HSEsol gives Rb2NaRhCl6(11-20) (space group P-3m1) (10.4 Å film) a calculated VBM–CBM gap of 3.1 eV.